Calculated properties

Task: estimate the WC result for Zn3Si2GeN6 (space group C2/m) (remark: doubtful: it includes the strain energy of another functional's geometry).
Answer: formation energy referenced to the R3̄m phases of ZnSiN₂ and ZnGeN₂ 11.10 meV/atom